First-principles data

We ran a mean-field microkinetic model on RPBE//rev-vdW-DF2 (worse than guessing on published processes) on CoH(PF₃)₄/SiH₃CH₃ thermal ALD of CoSi (CoH(PF₃)₄ dosed first) on Co/Si-terminated CoSi(100) (doses: 10 Pa for 2 s then 100 Pa for 10 s, with 5 s purges) (remark: this model missed its lab check; growth from the precursor alone may be false; saturation is unsure, as dense layers rebuild the surface; no growth of CoSi, with solid C favoured; that may be false, as this functional puts deposition too far uphill) and found that its net Co growth per cycle (400 °C) is 0.00 atoms/nm² and its net Si growth per cycle (400 °C) is 0.00 atoms/nm².

When CoSi₂ thermal ALD (substrate: Si-terminated CoSi₂(111), first pulse: Co(iPr-amd)2, second pulse: SiH₃CH₃) (doses: 10 Pa for 2 s then 100 Pa for 10 s, with 5 s purges, iPr-amd: N,N'-diisopropylacetamidinate) is calculated with a mean-field microkinetic model on rev-vdW-DF2 (worse than guessing on published processes) (remark: this model missed its lab check; growth from the precursor alone may be false; the precursor already loosens a ligand as it lands; the model has no sink for the precursor's carbon, so any that stays limits growth; saturation is unsure, as dense layers rebuild the surface; unlimited, CVD-like growth from an endless supply of gas, with solid C favoured), the net Co growth per cycle (300 °C) is 1.9 atoms/nm² and the net Si growth per cycle (300 °C) is 3.9 atoms/nm².